First-principles data

Q: What does LDA give for AlIr2TiY(100) surface (#119) (film thickness 8.0 Å) (remark: doubtful: it includes the strain energy of another functional's geometry)?
A: The surface energy is 2.09 J/m2.

Task: estimate the PET-MAD-S 1.6 (machine-learned potential) result for La2Ca3(11-20) surface (#166) (film thickness 5.6 Å).
Answer: surface energy 0.67 J/m2

Task: estimate the r2SCAN+rVV10 result for AgAuMn(110) surface (#107) (film thickness 11.8 Å).
Answer: surface energy 1.34 J/m2

Task: estimate the r2SCAN result for AlMn(100) surface (#51) (film thickness 14.9 Å) (remark: doubtful).
Answer: surface energy 1.54 J/m2

Task: estimate the vdW-DF-C09 result for the (11-20) surface of YGa3Al2 (P-3m1) (6.8 Å film) (remark: doubtful: it includes the strain energy of another functional's geometry).
Answer: surface energy 1.19 J/m2

Q: What does PET-OMat-S (machine-learned potential) give for CuZrGe(001) surface (#129) (film thickness 20.0 Å)?
A: The surface energy is 1.53 J/m2.

Task: estimate the r2SCAN result for ZnKSb(11-20) surface (#187) (film thickness 11.2 Å).
Answer: surface energy 0.47 J/m2

Q: What does r2SCAN give for Al4Ru5Ti(110) surface (#123) (film thickness 4.2 Å)?
A: The surface energy is 2.59 J/m2.

Q: What does r2SCAN+SOC give for the (110) surface of HfPdCuGa (F-43m) (8.8 Å film)?
A: The surface energy is 1.69 J/m2.

Q: What does PBEsol give for Au2MgCa(110) surface (#123) (film thickness 9.7 Å)?
A: The surface energy is 0.75 J/m2.

Q: What does LDA give for the (100) surface of K3F2Br (Immm) (10.7 Å film) (remark: doubtful: it includes the strain energy of another functional's geometry)?
A: The surface energy is 0.37 J/m2.

Q: What does optB88-vdW give for VTaB4(11-20) surface (#191) (film thickness 7.6 Å) (remark: doubtful: it includes the strain energy of another functional's geometry)?
A: The surface energy is 2.87 J/m2.

Q: What does HSE06 give for Al2BPAs2(11-20) surface (#156) (film thickness 7.5 Å) (remark: doubtful: it includes the strain energy of another functional's geometry)?
A: The surface energy is 0.48 J/m2.

Q: What does r2SCAN+SOC give for SnPd2Sc2(100) surface (#127) (film thickness 15.0 Å) (remark: doubtful: it includes the strain energy of another functional's geometry)?
A: The surface energy is 1.44 J/m2.

Task: estimate the PBEsol result for Sn2Pb3Se2Te3(100) surface (#12) (film thickness 12.7 Å).
Answer: surface energy 0.44 J/m2

Q: What does PBEsol give for GaZnSr(11-20) surface (#194) (film thickness 9.1 Å)?
A: The surface energy is 0.97 J/m2.

Q: What does r2SCAN give for NpLi2Na2O5(010) surface (#8) (film thickness 6.7 Å) (remark: doubtful: it includes the strain energy of another functional's geometry)?
A: The surface energy is 0.58 J/m2.

Q: What does HSE06 give for Ni5Pt(10-10) surface (#164) (film thickness 4.4 Å) (remark: doubtful: it includes the strain energy of another functional's geometry)?
A: The surface energy is 1.82 J/m2.

Q: What does MS0 give for the (10-10) surface of Pb6Se5Te (P-3m1) (3.8 Å film) (remark: doubtful: it includes the strain energy of another functional's geometry)?
A: The surface energy is 0.41 J/m2.

Task: estimate the PBEsol result for the (001) surface of HfCo4Ge6 (I-42m) (12.8 Å film).
Answer: surface energy 1.43 J/m2

Task: estimate the r2SCAN result for ZnRh2Ta(100) surface (#139) (film thickness 4.1 Å).
Answer: surface energy 2.34 J/m2

Task: estimate the r2SCAN+D3(BJ) result for the (110) surface of Mg2NF (I41/amd) (8.9 Å film) (remark: doubtful: it includes the strain energy of another functional's geometry).
Answer: surface energy 2.52 J/m2

Q: What does r2SCAN give for GaCsP(100) surface (#71) (film thickness 3.8 Å)?
A: The surface energy is 0.48 J/m2.

Q: What does r2SCAN give for the (001) surface of Pd7Cu4In (P-1) (13.2 Å film)?
A: The surface energy is 1.53 J/m2.

Task: estimate the r2SCAN+SOC result for Al3Ag4(100) surface (#71) (film thickness 4.6 Å) (remark: doubtful: it includes the strain energy of another functional's geometry).
Answer: surface energy 1.12 J/m2

Q: What does SG4 give for CuThAsO(100) surface (#129) (film thickness 5.9 Å)?
A: The surface energy is 1.56 J/m2.

Q: What does SOGGA give for Ti2WSiC4(11-20) surface (#156) (film thickness 8.1 Å) (remark: doubtful: it includes the strain energy of another functional's geometry)?
A: The surface energy is 2.09 J/m2.

Q: What does PET-OMat-S (machine-learned potential) give for NaCl-type NpAs(001) surface (film thickness 5.7 Å)?
A: The surface energy is 0.76 J/m2.

Task: estimate the optB88-vdW result for CdPb2Te3(10-10) surface (#164) (film thickness 11.6 Å) (remark: doubtful: it includes the strain energy of another functional's geometry).
Answer: surface energy 0.48 J/m2

Q: What does PET-OMat-S (machine-learned potential) give for Fe7Si(100) surface (#139) (film thickness 3.9 Å)?
A: The surface energy is 2.35 J/m2.

Q: What does MS-PBEl give for V2TiC2(010) surface (#71) (film thickness 6.0 Å) (remark: doubtful: it includes the strain energy of another functional's geometry)?
A: The surface energy is 2.27 J/m2.

Q: What does optB88-vdW give for Sn2In6Mg(11-20) surface (#164) (film thickness 10.3 Å) (remark: doubtful: it includes the strain energy of another functional's geometry)?
A: The surface energy is 0.41 J/m2.